Crystal & System & Functional & Remark & Surface-normal component of the infrared intensity per cell [km/mol] \\
\hline
(2×1)-reconstructed Si(100) surface with each dimer atom capped by a single H & band of the rock of CH3 bonded to O (mixed with the O-C stretch of CH3 bonded to O; 2 modes per cell) at the reacting site after the step Si-H* + Hf(MeCp)2Me(OMe) → Si-Hf(MeCp)2(OMe)* + CH4, 1.2 nm² cell & r2SCAN+rVV10 & not checked against measurements; the product may have lower forms & 4.7 \\
a-SiO2 with 4.1 surface OH sites per nm² & band of the antisymmetric Si-O stretch of OH bonded to Si (mixed with the bend of OH bonded to Si; one mode per cell) at the reacting site before the step O-H* + (O)2Hf(C5H5)(NMe2)* → (O)3Hf(C5H5)* + HNMe2 (earlier: HfCp(NMe2)3 binds at O-H and loses NMe2 as HNMe2, then the grafted group loses NMe2 as HNMe2 to another O-H), 1.5 nm² cell & r2SCAN+rVV10 & not checked against measurements; one small patch, and a learned potential made the glass & 21 \\
β-Si3N4(0001) with 6.0 NH2 and 6.0 NH per nm² & band of the scissor of NH2 bonded to Si (one mode per cell) at the reacting site before the step N-H* + SiCl4 → N-SiCl3* + HCl, 1.5 nm² cell & DFT-PBEsol & not checked against measurements & 29 \\
bare iridium (111) substrate & band of the skeletal bend at N bonded to two C and two Ir (mixed with the skeletal bend at Ir bonded to 9 Ir and N; the 3rd highest in wavenumber of 3 such; one mode per cell) at the reacting site before the step NMe2* + H* → HNMe2 (earlier: HNMe2 dissociates at a bond to H), 1.0 nm² cell & DFT-PBEsol & not checked against measurements & 0.0 \\